Calculated properties

monoclinic ZrO2 (P21/c), interstitial O, charge 0, at a 3-fold site of O, C1 symmetry, local vibrational mode: the only one, mainly a stretch of O-O; PBEsol at r²SCAN's lattice (remark: its lab check passed, but had no case like this); vibrational frequency in the harmonic approximation 925 1/cm
amorphous multicomponent oxide with In, Ga and Zn cations in a mole ratio of 1:3:2, Ga atom (bonded to 5 O; 3.80 Å from the defect) at an O vacancy holding two H (charge +2; as one H on metal and a hydroxyl; the missing O was bonded to 1 Ga and 3 Zn; nearest metals Ga at 1.7 Å, Zn at 2.1 Å, Zn at 2.2 Å, Zn at 2.7 Å and Ga at 3.0 Å); LAK on r²SCAN geometries (remark: such values missed their lab check; a learned potential made the glass; includes a lasting rearrangement of the glass); ⁷¹Ga quadrupole coupling C_Q (eQV_zz/h) -17.4 MHz
TiSi2 (Fddd), B migration by the interstitial mechanism; r2SCAN (remark: not checked against measurements); E_m (3D diffusion, without ZPE) 2.01 eV; zero-point-corrected energy barrier to three-dimensional migration 1.99 eV
aqueous half-reaction [MoO2Cl2(H2O)2] + H⁺ + e⁻ ⇌ [MoOCl2(OH)(H2O)2]; PBE0-D3(BJ)/SMD//B3LYP-D4 with 12 explicit outer waters (remark: the method's mean absolute error on like measurements is 0.19 V); E° vs SHE 0.63 V
the aqueous oxidation of the Si-Ge bond of SiH2(OH)-Ge(SiH3)3 (a cluster model of SiGe) by H2O2, 3 further explicit waters, etchant at 1 mol/L, multistep oxidation; ωB97M-V/C-PCM//B3LYP-D4 (remark: this method missed its lab check); Gibbs free energy of the reactant complex relative to the separated reactants at 25 °C 25.3 kJ mol⁻¹; ΔG(INT1, adduct) at 25 °C relative to separated reactants 81.5 kJ mol⁻¹; Gibbs energy ΔG of the 2nd intermediate (addition complex) relative to the infinitely separated reactants at 25 °C 37.3 kJ mol⁻¹; Gibbs energy of the third transition state relative to the separated reactants (Ge-O forms, Si-Ge breaks, O-O breaks and 2 H transfers, 25 °C) 91.7 kJ/mol; Gibbs free energy change from the separated reactants to the product complex at 25 °C -413.6 kJ mol⁻¹
Ti-doped polar orthorhombic ZrO2 (Pca2₁) with Ti on 6.25% of cation sites, Zr30Ti2O64 SQS (one configuration), (111) film strained biaxially by +3%, collective polarization reversal with role reversal of polar and spacer layers; r²SCAN+rVV10 (remark: the polar phase is strongly distorted); average anion displacement during polarization switching, measured against the cations 0.395 Å; average effective charge carried by an anion during switching -1.93 e
the aqueous cleavage of the Si-O bond of Si(OSiH3)F2-OSiH3 (a cluster model of SiO2) by HF, 6 further explicit waters, etchant at 1 mol/L, associative path; ωB97M-V/C-PCM//B3LYP-D4 (remark: this method missed its lab check); ΔG‡(25 °C, largest rise from reactants or any earlier minimum) 61.4 kJ mol⁻¹; log10 k (Eyring, per bond, k in s⁻¹, 25 °C, 1 M etchant) 2.0
Y-Ta co-doped Pbcn HfO2 (3.12 cat.% Y, 3.12 cat.% Ta), zero stress, one Hf30YTaO64 special quasirandom structure (SQS); r²SCAN+rVV10 (remark: not checked against measurements); shortest cell edge in the pseudocubic setting 4.909 Å; length of the middle pseudocubic axis 5.208 Å; longest pseudocubic lattice constant 5.715 Å
amorphous HfO2 with 6.7 OH/nm², reaction Hf(NEtMe)4 → HfC12H32N4(H)* (in which the surface's O-H bond parts, with what it took from the surface in brackets; Hf(NEtMe)4 = tetrakis(ethylmethylamido)hafnium) at a full inhibitor layer of aniline (bound by aniline + OH* → C6H6N* + H2O; 4.2 per nm²), less one molecule per cell,, 1.19 nm² periodic slab model; ωB97M-V//r²SCAN+rVV10 (remark: not checked against measurements; crowded by its periodic images; one patch of a glass that a learned potential made); activation barrier from the adsorbed state 0.25 eV
gas-phase reaction [BaCl2]2 → 2 BaCl2; CCSD(T)//PBE0-D3(BJ) (remark: not checked against measurements); ΔH_diss(298 K) 234.9 kJ mol⁻¹
freestanding (001)-oriented Hf0.5Zr0.5O2 thin film 6 cation layers thick, cut from the ferroelectric orthorhombic Pca2_1 phase, slab with 1 HCl taken up per side in a 26 Å² cell, c as the polar axis, Hf planes alternating with Zr planes, positive/negative faces defined as cut; r²SCAN+rVV10 (remark: not checked against measurements; the film left that phase as it relaxed, and what it became depends on the search; sensitive to the arrangement of H); E_vac(P+ face) − E_vac(P− face) 0.00 eV
Ge interstitial in carbon-doped oxide (SiCOH) with CH3:Si = 2:3, charge state 0, averaged over the lowest-energy site in each cell; PBEsol on r²SCAN geometries (remark: not checked against measurements; the glass is a bond-switching model); E_sol vs. bulk Ge 1.90 eV; solution energy with a gas-phase Ge atom as reference -2.25 eV
gas-phase reaction Bi(NEtMe)3 → Bi(NHMe)(NEtMe)2 + C2H4; r²SCAN-D4//PBE0-D3(BJ) (remark: not checked against measurements); enthalpy of reaction at 298 K 86.4 kJ mol⁻¹
5-atom Al cluster on the bare GaN(10-10) surface, lowest-energy isomer identified, without surface reaction; r²SCAN+rVV10 (remark: this method missed its lab check); average adatom–adatom binding energy per atom of the cluster, isolated-adatom reference (positive = attractive) 0.65 eV; per-atom energy with the bulk metal as zero 0.00 eV; binding energy per atom relative to free atoms (positive = bound) 3.74 eV; splitting energy into 3-atom + 2-atom adsorbed clusters 1.34 eV
gas-phase reaction RuI → Ru + I; a collision-limit estimate on ωB97M(2)//PBE0-D3(BJ) (remark: not checked against measurements; spin-orbit coupling is treated only roughly); upper limit of log10 k∞ (k∞ in s⁻¹) at 200 °C -13.6; upper limit of log10 k∞ (k∞ in s⁻¹) at 300 °C -8.7; upper limit of log10 k∞ (k∞ in s⁻¹) at 400 °C -5.2
α-cristobalite SiO2(101) with 4.9 Q³ silanols/nm², F atom (bonded to Ga; accepting an H bond from O; one of 2 alike) of intact adsorbed GaF3, adsorbate coverage of 0.61 per nm²; r²SCAN ΔSCF on r²SCAN+rVV10 geometries (remark: not checked against measurements); chemical shift ΔE_b of the fluorine 1s binding energy relative to fluorine bonded to gallium in GaF3 vapour -1.56 eV; initial-state contribution to the F 1s core-level shift relative to F bonded to Ga in gas-phase GaF3 -0.70 eV; F 1s BE shift due to final-state effects, referenced to F bound to Ga in GaF3 vapor -0.86 eV